Computed values

amorphous InGaZnO4 (cooled at 3 K/ps), O atom (neighbours Ga at 1.80 Å (which has 4 O), Zn at 1.93 Å (4 O), In at 2.21 Å (6 O)), defect-free, quenched sample 2, rearranged to a lower form, 1 eV broadening, energy scale calibrated to ZnO's measured peak | r2SCAN with a full core hole (remark: not checked against measurements; a learned potential made the glass) | O K-edge absorption cross section at the 1st of 3 peaks: 1.08 Mb | σ_abs at O K-edge peak 2 of 3: 0.75 Mb | O K-edge NEXAFS cross section at the 3rd of 3 maxima: 0.46 Mb